Simulation summary

Si-site As in α-quartz SiO2 [P3221, No. 154] (total magnetization (μB): 0 for q = +1, 1 for q = 0) was studied in hybrid DFT (HSE06) (remark: one charge is never the lowest (negative U); such barriers missed their lab check, and real ones can be far lower), where its classical thermal barrier for hole capture from the 1D configuration-coordinate model, starting charge state 0 equals 0.46 eV and its Marcus barrier for valence-band hole capture by the 0 charge state equals 0.33 eV.

Si-site Ta in beta-Si3N4 (total magnetization (μB): 1 for q = -2, 0 for q = -3) was studied in DD-r2SCAN (remark: one vibration describes it poorly; such barriers missed their lab check, and real ones can be far lower), where its classical electron capture barrier at charge -2 from the configuration coordinate diagram equals 0.34 eV and its ΔEb for e⁻ capture (Marcus), initial charge state -2 equals 0.08 eV.

Te on O's site in monoclinic ZrO2 [P21/c] (on the O site with 3 Zr neighbours at a mean 2.09 Å, net spin 1 μB at charge +1 and 0 μB at charge 0) was studied in hybrid DFT (HSE06) (remark: it has rearranged away from the named sites; one charge is never the lowest (negative U); the host also self-traps holes; from an extrapolated curve; such barriers missed their lab check, and real ones can be far lower), where its classical thermal barrier for hole capture from the 1D configuration-coordinate model, starting charge state 0 equals 1.10 eV.

N-site Si in wurtzite GaN (total magnetization (μB): 2 for q = +1, 1 for q = 0) was studied in DD-r2SCAN (remark: one charge is never the lowest (negative U); the same atoms are lower as another defect; from an extrapolated curve; such barriers missed their lab check, and real ones can be far lower), where its classical electron capture barrier at charge +1 from the configuration coordinate diagram equals 1.24 eV and its classical thermal barrier for hole capture from the 1D configuration-coordinate model, starting charge state 0 equals 0.44 eV.